Computed values

Calculations on ordered Cd0.25Zn0.75S0.75Te0.25 (P3m1) (at 2 GPa) with hybrid DFT (HSE06) yield a calculated band gap E_g of 1.16 eV.
Calculations on Zn5HgTe6 (P3m1) with hybrid DFT (HSE06) yield a calculated band gap E_g of 1.35 eV.
With HISS, we obtain for Nb4CN (I-4m2) a calculated band gap E_g of 0.00 eV.
With DFT (r2SCAN), we obtain for Al2In5P4As3 (R3m) (+2.4% biaxial strain in the (0001) plane) a calculated band gap E_g of 0.87 eV.
Calculations on SnTiScN (P63mc) with DFT (r2SCAN) yield a calculated band gap E_g of 0.00 eV.
Calculations on CuPt2Mg3 (Cmmm) with hybrid DFT (HSE06) yield a calculated band gap E_g of 0.00 eV.
With r2SCAN+SOC, we obtain for Ti6InGa (P-6m2) a calculated band gap E_g of 0.00 eV.
Calculations on NiRu2Mo (P-6m2) (at 1.5 GPa) with HSEsol yield a calculated band gap E_g of 0.00 eV.